Computed values

When a free-standing (010) slab of monoclinic (P21/c) ZrO2 with 8 cation layers (clean surface) is calculated with r²SCAN+rVV10 (remark: not checked against measurements), the average cation Bader charge in cation layer 1 from the surface (averaged over both surfaces) is 2.62 e, the average cation Bader charge in cation layer 2 from the surface (averaged over both surfaces) is 2.66 e, the average cation Bader charge in cation layer 3 from the surface (averaged over both surfaces) is 2.67 e and the average cation Bader charge in cation layer 4 from the surface (averaged over both surfaces) is 2.67 e.
We ran r²SCAN+rVV10 on a free-standing Hf0.5Zr0.5O2 slab (parent phase: tetragonal P42/nmc, orientation: (110), cation layers: 6) (Miller indices referred to a 3.6 × 3.6 × 5.2 Å cell, alternating Hf and Zr planes, under -1.5% biaxial strain, clean surfaces) (remark: not checked against measurements; it may have no barrier to the lower form; only metastable) and found that its average cation Bader charge in cation layer 1 from the surface (averaged over both surfaces) is 2.60 e, its average cation Bader charge in cation layer 2 from the surface (averaged over both surfaces) is 2.67 e and its average cation Bader charge in cation layer 3 from the surface (averaged over both surfaces) is 2.67 e.
When a free-standing (111) slab of monoclinic (P21/c) HfO2 with 3 cation layers (H2O coverage of 4 per 49 Å² on each side) is calculated with r²SCAN+rVV10 (remark: not checked against measurements), the average cation Bader charge in cation layer 1 from the surface (averaged over both surfaces) is 2.66 e and the average cation Bader charge in cation layer 2 from the surface (averaged over both surfaces) is 2.66 e.